SnP2Se6 (R3), carriers: holes by hybrid DFT (HSE06) (remark: or more) → hole mass m_h (max. over directions, HSE06 w/o SOC) 50 m₀